Calculated properties

Crystal & Symmetry & Functional & Highest phonon frequency [cm-1] & Highest longitudinal phonon frequency at gamma [cm-1] & Mean phonon frequency [cm-1] & Debye temperature of the mean phonon frequency [K] & Widest phonon gap [cm-1] & Zero point energy [meV/atom] \\
\hline
normal spinel magnesium orthotitanate & - & r2SCAN meta-GGA & 833 & 833 & 410 & 786 & 61 & 76.2 \\
CuHg$_2$AlS$_4$ & I$\bar{4}$, No. 82 & r2SCAN meta-GGA & 451 & 448 & 197 & 377 & 65 & 36.6 \\